formula & symmetry & case & theory & remark & result \\
\hline
silicon carbide & F-43m & B_i at the C-terminated core of the Lomer dislocation, Burgers vector 1/2⟨110⟩, line along ⟨110⟩, glide plane (001), core structure: 5/7 ring, one defect per 12.3 Å of line & DFT (r2SCAN) & the crystal between the cell's cores is strongly sheared & nearest-neighbor distance of B at the dislocation core, charge state +1 1.38 Å; Loewdin partial charge of the boron atom at the dislocation core, for overall defect charge +1 0.34 e; distance r from the core center, most stable site, charge state +1 0.2 Å; excess Voronoi cell volume in the defect-free core at its preferred segregation site (charge state +1) -0.8 % \\
niobium & Im-3m & interstitial boron atom at the 1/2⟨111⟩ screw dislocation, Burgers vector 1/2⟨111⟩, line along ⟨111⟩, one defect per 8.5 Å of line & DFT (PBEsol) & - & nearest-neighbor distance of B in the bulk 2.10 Å; q_Löwdin(B), bulk -0.76 e \\